Simulation summary

We ran GGA-PBEsol on the band of the antisymmetric deformation of CH3 bonded to N (2 modes per cell) at the reacting site after the step NMe2* → NMe* + CH3* (earlier: NMe2 is adsorbed alone) on bare Mo(110) surface (slab model with a cell area of 1.1 nm²) (remark: such values missed their lab check in r2SCAN+rVV10; the product may have lower forms) and found that its harmonic wavenumber (intensity-weighted mean) is 1397 cm-1.
When the second intermediate in the aqueous cleavage of the Si-Si bond of SiH(OH)-Si on an edge of a ten-atom cage cut from silicon and capped with H, as on a (100) face (a cluster model of silicon) by water (helped by H3PO4) (3 further explicit waters, etchant at 1 mol/L, associative path; at this point: with the bond broken and a new group on the center) is calculated with B3LYP-D4/C-PCM, the Si-Si distance (bond to the leaving group) is 4.242 Å.
We ran r2SCAN-D4//ωB97X-D3(BJ) on the gas-phase insertion SiH(CH3)3 + SiF2 → CH3SiH(CH3)SiF2CH3 and found that its reaction enthalpy at 298 K is -154.2 kJ/mol.
We ran DD-PBE0 on r2SCAN geometries on an extra Ni atom in amorphous WO3 (charge +2, mean over cells) (remark: not checked against measurements; a learned potential made the glass) and found that its barrier to migrate 10 Å from its lowest site is 1.91 eV.
When N replacing B at a full screw dislocation in boron nitride [F-43m] (Burgers vector 1/2⟨110⟩, line along ⟨110⟩, lowest-energy core found, one defect per 10.2 Å of dislocation line) is calculated with r²SCAN (remark: this method missed its lab check in Si), the binding energy to the dislocation (positive if they attract, Fermi level at mid-gap, charge -1 at the core and 0 in the bulk) is 4.72 eV, the binding energy to the dislocation (positive if they attract, charge 0) is 4.49 eV, the binding energy to the dislocation (positive if they attract, charge -1) is 6.20 eV and the binding energy to the dislocation (positive if they attract, charge -2) is 7.39 eV.
We ran transition-state theory on RPBE with r2SCAN+rVV10's prefactor on an isolated titanium adatom on the (100) surface of copper subjected to 3% tensile biaxial strain (remark: not checked against measurements; the prefactor is assumed, and may be tenfold off) and found that its rate per path of exchange with a surface atom (25 °C) is 1.7e+07 s⁻¹, its rate per path of exchange with a surface atom (100 °C) is 2e+08 s⁻¹, its rate per path of exchange with a surface atom (250 °C) is 3.2e+09 s⁻¹ and its rate per path of exchange with a surface atom (400 °C) is 1.5e+10 s⁻¹.
We ran rev-vdW-DF2 on the reaction Al(dmap)I* → Al(dmap)* + I* on Al-terminated Ni2Al3(10-11) (dmap: 1-dimethylamino-2-propoxide) (remark: this method missed its lab check) and found that its activation barrier from the adsorbed reactant is 0.26 eV.
When Mg on Si's site next to S on O's site in α-quartz SiO2 [P3221] (charge +1, spin 1/2, about C1 symmetry, nucleus: O with 2 Si at 1.62 Å, 2.95 Å from the atom with the most spin) is calculated with HSE (remark: this charge is never the stable one), the isotropic ¹⁷O hyperfine coupling a is -9.14 MHz, the axial ¹⁷O hyperfine coupling b (A∥ = a + 2b) is -2.68 MHz, the quadrupole coupling eQVzz/h of ¹⁷O is -5.49 MHz, the field-gradient asymmetry η is 0.21, the net spin on the atom (in its Voronoi cell) is 0.020 electrons and the net s spin on the atom (in its PAW sphere) is 0.001 electrons.
When Ru_Ge in rutile germanium oxide (charge 0, spin 1, about D2h symmetry, nucleus: O with 2 Ge at 1.86 to 1.90 Å and 1 Ru at 1.95 Å, 1.95 Å from the atom with the most spin, mean of 4 alike) is calculated with r2SCAN on HSE06 geometries (remark: in a test radical the isotropic part was over 25% off the all-electron value), the isotropic ¹⁷O hyperfine coupling a is -5.82 MHz and the axial ¹⁷O hyperfine coupling b (A∥ = a + 2b) is -7.66 MHz.
When an O atom (bonded to 1 In and 2 Ga at 1.86 to 2.20 Å) in amorphous In-Ga-Zn oxide (In:Ga:Zn = 2:3:1) (defect-free, quenched sample 6) is calculated with r2SCAN with semicore states (remark: such values missed their lab check; a learned potential made the glass), the quadrupole coupling C_Q of ¹⁷O is 5.86 MHz.
We ran LAK on r2SCAN geometries on tungsten-doped GeO2 in the rutile (P42/mnm) structure (W on 2.08% of Ge sites, 7.5×10²⁰ W atoms per cm³) (periodic neutral doping, host r2SCAN lattice, site symmetry 2/m 2/m 2/m, without spin-orbit coupling) (remark: not checked against measurements; another form is close in energy, and other methods may prefer it) and found that its calculated mean energy of the second-lowest majority-spin W d level in the gap (above the valence band edge) is 2.81 eV, its calculated bottom of the second-lowest majority-spin W d level in the gap (above the valence band edge) is 2.81 eV, its calculated top of the second-lowest majority-spin W d level in the gap (above the valence band edge) is 2.82 eV, its filling of the second-lowest majority-spin W d level in the gap is 98 % and its share on W of the second-lowest majority-spin W d level in the gap is 70 %.
We ran HSE06 on r2SCAN+rVV10 geometries on antipolar Pbca-Hf0.5Zr0.5O2 with 3.12% of the host cations replaced by barium and 1.56% of the oxygen sites left vacant to compensate (Zr16Hf15BaO63 SQS supercell, one configuration, matched to the polar phase's (111) plane at +3% biaxial strain, own lowest-energy orientation) (remark: not checked against measurements) and found that its highest filled level relative to the polar Pca21 film's (aligned at the anions) is -0.03 eV and its lowest empty level relative to the polar Pca21 film's (aligned at the anions) is -0.03 eV.